DFT results

CaZn2N2 [#164] by AFQMC on cohesion (with the RPA's size correction) → cohesive energy from auxiliary-field quantum Monte Carlo 3.40 eV atom⁻¹, fraction of the cohesive energy due to electron correlation 56 %
In3AlN4 [#121] by AFQMC on cohesion (with the RPA's size correction) → cohesive energy from auxiliary-field quantum Monte Carlo 4.30 eV atom⁻¹, fraction of the cohesive energy due to electron correlation 50.7 %
beta-Si3N4 [#176] by AFQMC on cohesion (with the RPA's size correction) → cohesive energy from auxiliary-field quantum Monte Carlo 6.09 eV atom⁻¹, fraction of the cohesive energy due to electron correlation 36 % [observed: Si3N4 (hexagonal): cohesive energy 5.93 eV per atom (atomization energy from thermochemical data at 298 K)]
ZnIn2SnN4 [#121] by AFQMC on cohesion (with the RPA's size correction) → cohesive energy from auxiliary-field quantum Monte Carlo 3.765 eV atom⁻¹, fraction of the cohesive energy due to electron correlation 58 %
BaNb2O3(PO4)2 [#166] by AFQMC on cohesion (with the RPA's size correction) → cohesive energy from auxiliary-field quantum Monte Carlo 6.15 eV atom⁻¹, fraction of the cohesive energy due to electron correlation 38 %
Sr3SnI2 [#71] by AFQMC on cohesion (with the RPA's size correction) → cohesive energy from auxiliary-field quantum Monte Carlo 3.191 eV atom⁻¹, fraction of the cohesive energy due to electron correlation 34 %
KAg2Cl3 [#164] by AFQMC on cohesion (with the RPA's size correction) → cohesive energy from auxiliary-field quantum Monte Carlo 2.95 eV atom⁻¹, fraction of the cohesive energy due to electron correlation 34 %
Ga2GeS [#122] by AFQMC on cohesion (with the RPA's size correction) → cohesive energy from auxiliary-field quantum Monte Carlo 3.61 eV atom⁻¹, fraction of the cohesive energy due to electron correlation 44 %